DFT results

We ran r²SCAN molecular dynamics on the recoil ejection of HfCl from the surface of amorphous HfO2 (6.7 OH per nm²) after substitution of Cl for OH at 1.7 per nm² (single trajectory, E_recoil = 13.71 eV, HfCl with its bridging ligands kicked collectively along the outward normal, 6 Hf–O + 1 Cl–Hf bonds to the surface, Hf depth 3.57 Å below the top atom, cell area 1.19 nm², 0 K, leaving fragment = kicked atoms + ligands still attached − any lost) (remark: may be off, as the trajectory didn't conserve energy well; a learned potential made the glass) and found that its fragment rise at 190.18 fs is 3.51 Å, its fragment rise at 238.18 fs is 4.01 Å, its fragment rise at 293.65 fs is 4.51 Å, its fragment rise at 350.63 fs is 5.00 Å and its fragment rise at 409.58 fs is 5.51 Å.
We ran r²SCAN molecular dynamics on the recoil ejection of SiCl(OH) from the surface of rearranged form of amorphous SiO2 with OH, then modified (added HCl: 1.4 per nm²) (kick along the outward normal to the group SiCl(OH) as a whole, which has 2 Si-O bonds to the surface and whose Si lies 2.65 Å below the highest atom, 1.45 nm² cell at 0 K, one trajectory after a recoil of 17.84 eV, the departing fragment being the kicked atoms with any ligands that hung on them, less any that have broken away) (remark: may be off, as the trajectory didn't conserve energy well; a learned potential made the glass) and found that its fragment rise at 8.22 fs is 0.52 Å, its fragment rise at 16.79 fs is 1.00 Å, its fragment rise at 28.77 fs is 1.53 Å, its fragment rise at 43.65 fs is 2.02 Å, its fragment rise at 64.61 fs is 2.53 Å and its fragment rise at 108.78 fs is 3.00 Å.
We ran r²SCAN molecular dynamics on the recoil ejection of AlCl from the surface of α-Al2O3(0001) originally bare, then O → 2 Cl substitution at 2.9 per nm² (kick along the outward normal to the group fragment of 1 Al and 1 Cl as a whole, which has 2 Al-O and 2 Al-Cl bonds to the surface and whose Al lies 1.64 Å below the highest atom, 1.37 nm² cell at 0 K, one trajectory after a recoil of 9.496 eV, the departing fragment being the kicked atoms with any ligands that hung on them, less any that have broken away) (remark: may be off, as the trajectory didn't conserve energy well) and found that its fragment rise at 9.61 fs is 0.51 Å, its fragment rise at 21.25 fs is 1.04 Å, its fragment rise at 34.69 fs is 1.56 Å, its fragment rise at 48.77 fs is 2.04 Å, its fragment rise at 64.82 fs is 2.53 Å and its fragment rise at 84.37 fs is 3.06 Å.